compound & space group & system & functional & remark & result \\
\hline
Sc2PBi & R3m & (11-20) surface, 7.4 Å film & DFT-LDA & doubtful: it includes the strain energy of another functional's geometry & surface energy 1.3 J/m2 \\
B5P2As2Sb & R3m & Si on the As site (site 2 of 2), 1/6 substitution & r²SCAN & - & substitution energy 0.7 eV \\